Simulation summary

At the r2SCAN level, ThRh₃Au₂ [No. 164] shows a rigidity modulus of 50 GPa and a modulus of elasticity in tension of 136 GPa.